Calculated properties

adsorbate-free (111) surface of CoSi2 with Si/Co/Si as its top three atomic layers, surface Co atom (bonded to 7 Si, and to Cl of the adsorbate; 0.5 Å below the adsorbate-free surface's top heavy atom) beside reacted SiH3Cl (split into SiH3 (on Co and Si) and Cl (on Co and Si)), adsorbed at a surface density of 0.91 × 10¹⁴ per cm² | RPBE ΔSCF on r²SCAN+rVV10 geometries (remark: its lab check passed, but had no case like this; its calibration, in a metal, may not carry over; other products may be lower) | core-level Co 2p3/2 binding energy (from the Fermi level, calibrated to one measured line): 778.29 eV
clean Co(0001) surface, surface Co atom (bonded to 9 Co, and to Mo of the adsorbate; 0.2 Å below the adsorbate-free surface's top heavy atom) beside the adsorbed product of the step MoCl4* → MoCl3* + Cl* (earlier: MoCl5 dissociates at its bond to Cl), adsorbed at a surface density of 1.19 × 10¹⁴ per cm² | PBEsol ΔSCF on r²SCAN+rVV10 geometries (remark: its lab check passed, but had no case like this; its calibration, in a metal, may not carry over; the product may have lower forms; about the mean of a spin-split line) | core-level Co 2p3/2 binding energy (from the Fermi level, calibrated to one measured line): 778.64 eV